When the band of the antisymmetric N-H stretch of weakly hydrogen-bonded NH2 bonded to Hf (one mode per cell) at the reacting site before the step N-H* + N-Hf(NH2)3* → (N)2Hf(NH2)2* + NH3 (earlier: HfCl4 binds at N-H and loses Cl as HCl, then NH3 replaces the grafted group's Cl with NH2, releasing HCl (three times)) on NH2/H-terminated AlN(10-10) (one NH2 on each surface Al, one H on each surface N) (slab model with a cell area of 0.9 nm²) is calculated with r2SCAN+rVV10, the mean length of the stretching bonds is 1.015 Å, the Cartesian force constant between the bond's two atoms (along the bond) is 40.7 eV/Å² and the hydrogen-bond length from H to N is 2.43 Å. When the reaction AlH2(N(CH3)3)* → AlH(N(CH3)3)* + H* on Al-terminated Ni2Al3(10-11) is calculated with harmonic transition-state theory on r2SCAN+rVV10//rev-vdW-DF2 (remark: the same calculation in rev-vdW-DF2 missed its lab check on barriers), the log10 of the forward rate constant in s⁻¹ (200 °C) is 9.1, the log10 of the forward rate constant in s⁻¹ (300 °C) is 9.8, the log10 of the forward rate constant in s⁻¹ (400 °C) is 10.4 and the log10 of the backward rate constant in s⁻¹ (300 °C, per site at unit coverages) is 8.4. When heavily doped BAs (F-43m) with 1.56% substitution of B by Ge ([Ge] = 5.7×10²⁰ cm⁻³) (neutral dopants in a periodic supercell, undoped r2SCAN lattice parameters, without SOC) is calculated with LAK on r2SCAN geometries (remark: not checked against measurements), the Fermi level above the conduction band edge is 0.155 eV. We ran GGA-PBEsol on Mg grain boundary diffusion along the Σ9 (221)[1-10] symmetric tilt boundary in fcc Al (remark: the same calculation in r2SCAN missed its lab check; may depend on the cell's width) and found that its migration barrier of the pair of substitutional Mg and a vacancy on Al sites (along [1-10]) is 0.60 eV.